First-principles data

We ran r2SCAN+rVV10 on Br6KRb2Sc in C2/m, monoclinic and found that its electron effective mass m_n* (density of states) is 9.7 m_e, its effective DOS N_c (T = 300 K) is 7.6e+20 cm⁻³, its energy distance from the lowest conduction band to the next is 0.00 eV, its hole mass is 2.8 m_e, its hole density-of-states effective mass is 6.0 m_e and its VB effective density of states at room temperature is 3.7e+20 cm⁻³.

When CoKN3U in P21/m, monoclinic is calculated with DFT (r2SCAN), the electron effective mass m_n* (density of states) is 12 m_e, the effective DOS N_c (T = 300 K) is 1e+21 cm⁻³, the energy separation to the next conduction band of the same spin is 0.04 eV, the hole mass is 3.3 m_e, the hole density-of-states effective mass is 4.8 m_e and the VB effective density of states at room temperature is 2.7e+20 cm⁻³.

We ran DFT (r2SCAN) on AlBiCrO6 in P42nm, tetragonal and found that its electron effective mass m_n* (density of states) is 9.0 m_e, its effective DOS N_c (T = 300 K) is 6.8e+20 cm⁻³, its energy separation to the next conduction band of the same spin is 0.00 eV, its hole mass is 9.5 m_e, its hole density-of-states effective mass is 15 m_e and its VB effective density of states at room temperature is 1.4e+21 cm⁻³.

We ran r2SCAN+rVV10 on C2H7N7 in Pnma, orthorhombic and found that its electron effective mass m_n* (density of states) is 4.9 m_e, its effective DOS N_c (T = 300 K) is 2.7e+20 cm⁻³, its energy distance from the lowest conduction band to the next is 0.00 eV, its hole mass is 7.3 m_e, its hole density-of-states effective mass is 14 m_e and its VB effective density of states at room temperature is 1.3e+21 cm⁻³.

When AtFrMnO6 in P312, trigonal is calculated with r2SCAN+U, the electron effective mass m_n* (density of states) is 1.1 m_e, the effective DOS N_c (T = 300 K) is 2.9e+19 cm⁻³, the energy separation to the next conduction band of the same spin is 0.53 eV, the hole mass is 27 m_e, the hole density-of-states effective mass is 17 m_e and the VB effective density of states at room temperature is 1.7e+21 cm⁻³.

We ran DFT (r2SCAN) on Mg3MoN4 in C2/m, monoclinic and found that its electron effective mass m_n* (density of states) is 1.8 m_e, its effective DOS N_c (T = 300 K) is 6e+19 cm⁻³, its energy distance from the lowest conduction band to the next is 0.67 eV, its hole mass is 0.98 m_e, its hole density-of-states effective mass is 1.1 m_e and its VB effective density of states at room temperature is 2.8e+19 cm⁻³.

We ran DFT (r2SCAN) on CuP2O6 (copper(II) metaphosphate) in C2/c, monoclinic and found that its electron effective mass m_n* (density of states) is 11 m_e, its effective DOS N_c (T = 300 K) is 9.3e+20 cm⁻³, its energy separation to the next conduction band of the same spin is 3.76 eV, its hole mass is 2.9 m_e, its hole density-of-states effective mass is 4.6 m_e and its VB effective density of states at room temperature is 2.4e+20 cm⁻³.

We ran r2SCAN+U on PbMn2F8 in I-42m and found that its electron effective mass m_n* (density of states) is 5.5 m_e, its effective DOS N_c (T = 300 K) is 3.2e+20 cm⁻³, its energy separation to the next conduction band of the same spin is 0.00 eV, its exchange splitting between the conduction band minima of the two spin channels is 2.13 eV, its hole mass is 5.7 m_e and its hole density-of-states effective mass is 4.9 m_e.

When AuHo3O6 in P-1, triclinic is calculated with DFT (r2SCAN), the electron effective mass m_n* (density of states) is 2.6 m_e, the effective DOS N_c (T = 300 K) is 1e+20 cm⁻³, the energy distance from the lowest conduction band to the next is 3.11 eV, the hole mass is 2.1 m_e, the hole density-of-states effective mass is 2.5 m_e and the VB effective density of states at room temperature is 9.8e+19 cm⁻³.

When Bi4LaPaSr2 in P2/m, monoclinic is calculated with r2SCAN+rVV10, the electron effective mass m_n* (density of states) is 5.8 m_e, the effective DOS N_c (T = 300 K) is 3.5e+20 cm⁻³, the energy distance from the lowest conduction band to the next is 0.00 eV, the hole mass is 0.44 m_e, the hole density-of-states effective mass is 0.67 m_e and the VB effective density of states at room temperature is 1.4e+19 cm⁻³.

We ran DFT (r2SCAN) on FeH7Na3 in P42/mnm, tetragonal and found that its electron effective mass m_n* (density of states) is 1.7 m_e, its effective DOS N_c (T = 300 K) is 5.7e+19 cm⁻³, its energy distance from the lowest conduction band to the next is 0.20 eV, its hole mass is 43 m_e, its hole density-of-states effective mass is 34 m_e and its VB effective density of states at room temperature is 5e+21 cm⁻³.

We ran r2SCAN+rVV10 on MgSe (magnesium selenide) in I4/m, tetragonal and found that its electron effective mass m_n* (density of states) is 0.27 m_e, its effective DOS N_c (T = 300 K) is 3.5e+18 cm⁻³, its energy distance from the lowest conduction band to the next is 1.66 eV, its hole mass is 1.6 m_e, its hole density-of-states effective mass is 2.4 m_e and its VB effective density of states at room temperature is 9.2e+19 cm⁻³.

We ran DFT (r2SCAN) on AgLiSe4Y2 in P2/m, monoclinic and found that its electron effective mass m_n* (density of states) is 1.1 m_e, its effective DOS N_c (T = 300 K) is 3e+19 cm⁻³, its energy distance from the lowest conduction band to the next is 0.04 eV, its hole mass is 0.63 m_e, its hole density-of-states effective mass is 1.2 m_e and its VB effective density of states at room temperature is 3.1e+19 cm⁻³.

When Li2PbSnBr6 in R3 is calculated with r2SCAN+rVV10, the electron effective mass m_n* (density of states) is 7.1 m_e, the effective DOS N_c (T = 300 K) is 4.8e+20 cm⁻³, the energy distance from the lowest conduction band to the next is 0.07 eV, the hole mass is 5.1 m_e, the hole density-of-states effective mass is 11 m_e and the VB effective density of states at room temperature is 9.6e+20 cm⁻³.

We ran r2SCAN+U on Br2Cs2F4U in Immm, orthorhombic and found that its electron effective mass m_n* (density of states) is 27 m_e, its effective DOS N_c (T = 300 K) is 3.6e+21 cm⁻³, its energy separation to the next conduction band of the same spin is 0.19 eV, its exchange splitting between the conduction band minima of the two spin channels is 0.51 eV, its hole density-of-states effective mass is 19 m_e and its VB effective density of states at room temperature is 2.1e+21 cm⁻³.

When Na3O6Sr2Tc in C2/m, monoclinic is calculated with DFT (r2SCAN), the electron effective mass m_n* (density of states) is 18 m_e, the effective DOS N_c (T = 300 K) is 1.9e+21 cm⁻³, the energy separation to the next conduction band of the same spin is 0.75 eV, the hole mass is 40 m_e, the hole density-of-states effective mass is 25 m_e and the VB effective density of states at room temperature is 3.2e+21 cm⁻³.

When Ac3Ga2MnO9 in C2/m, monoclinic is calculated with r2SCAN+U, the electron effective mass m_n* (density of states) is 0.79 m_e, the effective DOS N_c (T = 300 K) is 1.8e+19 cm⁻³, the energy separation to the next conduction band of the same spin is 3.92 eV, the exchange splitting between the conduction band minima of the two spin channels is 1.97 eV, the hole mass is 1.0 m_e and the hole density-of-states effective mass is 0.78 m_e.

We ran DFT (r2SCAN) on BaCaSi in P4/nmm, tetragonal and found that its electron effective mass m_n* (density of states) is 0.24 m_e, its effective DOS N_c (T = 300 K) is 2.9e+18 cm⁻³, its energy distance from the lowest conduction band to the next is 0.87 eV, its hole mass is 1.0 m_e, its hole density-of-states effective mass is 1.7 m_e and its VB effective density of states at room temperature is 5.6e+19 cm⁻³.

When AcCl6In2Rb in R3, rhombohedral is calculated with r2SCAN+rVV10, the electron effective mass m_n* (density of states) is 4.1 m_e, the effective DOS N_c (T = 300 K) is 2.1e+20 cm⁻³, the energy distance from the lowest conduction band to the next is 0.21 eV, the hole mass is 3.6 m_e, the hole density-of-states effective mass is 3.9 m_e and the VB effective density of states at room temperature is 1.9e+20 cm⁻³.

We ran DFT (r2SCAN) on BaMnCm2S5 in I4/mcm, tetragonal and found that its electron effective mass m_n* (density of states) is 0.91 m_e, its effective DOS N_c (T = 300 K) is 2.2e+19 cm⁻³, its energy separation to the next conduction band of the same spin is 0.41 eV, its hole mass is 2.1 m_e, its hole density-of-states effective mass is 4.3 m_e and its VB effective density of states at room temperature is 2.2e+20 cm⁻³.

We ran r2SCAN+U on Ba2Ti5O9 in Pmm2 and found that its electron effective mass m_n* (density of states) is 1.0 m_e, its effective DOS N_c (T = 300 K) is 2.5e+19 cm⁻³, its energy separation to the next conduction band of the same spin is 0.15 eV, its hole mass is 1.0 m_e, its hole density-of-states effective mass is 0.96 m_e and its VB effective density of states at room temperature is 2.3e+19 cm⁻³.

We ran r2SCAN+rVV10 on Li2SnSe3·7H2O in P-1, triclinic and found that its electron effective mass m_n* (density of states) is 1.2 m_e, its effective DOS N_c (T = 300 K) is 3.5e+19 cm⁻³, its energy distance from the lowest conduction band to the next is 0.91 eV, its hole mass is 3.9 m_e, its hole density-of-states effective mass is 7.7 m_e and its VB effective density of states at room temperature is 5.4e+20 cm⁻³.

When Rb2ZnSe2 in Ibam is calculated with r2SCAN+rVV10, the electron effective mass m_n* (density of states) is 0.25 m_e, the effective DOS N_c (T = 300 K) is 3.1e+18 cm⁻³, the energy distance from the lowest conduction band to the next is 1.30 eV, the hole mass is 2.6 m_e, the hole density-of-states effective mass is 6.6 m_e and the VB effective density of states at room temperature is 4.3e+20 cm⁻³.

We ran r2SCAN+rVV10 on C20H28N6O6S2 in P-1, triclinic and found that its electron effective mass m_n* (density of states) is 11 m_e, its effective DOS N_c (T = 300 K) is 8.5e+20 cm⁻³, its energy distance from the lowest conduction band to the next is 0.54 eV, its hole mass is 11 m_e, its hole density-of-states effective mass is 7.4 m_e and its VB effective density of states at room temperature is 5e+20 cm⁻³.